First-principles data

With LDA+U, we obtain for CuGaSe2 (I-42m) a computed energy band gap of 1.41 eV. In experiments on CuGaSe2 (chalcopyrite, I-42d), the band gap is 1.68 eV.
Calculations on a sheet of gold indium telluride (AuInTe2) (#49) (N = 4 layers) with LDA yield a computed energy band gap of 1.14 eV.